First-principles data

Within HISS, a Si dangling bond (backed by three Si) near the interface of Al2O3 on Si(001) (0.5 Å into the Si from interface 2, the lower (001) face of Si against Al2O3, total charge 0, reaction: Si-F + H2O → Si-OH + HF) (remark: one path at one site in one model; an end point may not be fully relaxed; the path dips below its end; not checked against measurements) is found to have an energy of the final state relative to the neutral passivated site alone and H2O in the gas of 0.22 eV.
a Ge dangling bond backed by two O and one Ge near the GeO2/Ge(001) interface (model 2) (1.1 Å into the amorphous GeO2 from interface 1, total charge 0, reaction: Ge-H + H2O → Ge-OH + H2) was studied in DFT-HSE06 (remark: one path at one site in one model; an end point may not be fully relaxed; the path dips below its end; not checked against measurements), where its energy of the final state relative to the neutral passivated site alone and H2O in the gas equals 0.49 eV.